| crystal | theory | remark | result |
|---|---|---|---|
| TiC contact on GaN(000-1) | r2SCAN with HSE06 band edges | this method failed its lab check | electron injection barrier 0.56 eV; hole injection barrier 2.60 eV |
| CaSi contact on Si(100), with interfacial Ga | r2SCAN with HSE06 band edges | this method failed its lab check | electron injection barrier 0.58 eV; hole injection barrier 0.54 eV |
| CdS₁₋ₓSeₓ (x = 0.125)/InP heterojunction grown on InP(110) | HSE06+SOC | this method failed a lab check: barrier for electrons | conduction band discontinuity ΔE_c (positive if higher in the second layer) 0.212 eV |
| a-ZrO₂ with a Ta₃Mg metal gate | r2SCAN with HSE06 band edges | a learned potential made the glass; doubtful | hole injection barrier 4.354 eV |